Q: What does AM05 give for Ag5Pt (Cmmm, orthorhombic) (remark: doubtful: it includes the strain energy of another functional's geometry)?
A: The formation energy is 0.01 eV/atom.

Q: What does hybrid DFT (HSE06) give for ZnMgBa6Se8 (R32, rhombohedral)?
A: The lowest optical phonon at the zone centre (negative if imaginary) is 47.93 cm⁻¹.

Task: estimate the DFT-PBEsol result for PtRu (P4/mmm, tetragonal) (remark: without LO-TO splitting).
Answer: highest zone-center phonon 212 cm-1

Task: estimate the DFT-PBEsol result for ordered Zn0.5Hg0.5Se (P3m1, trigonal).
Answer: formation energy -0.40 eV/atom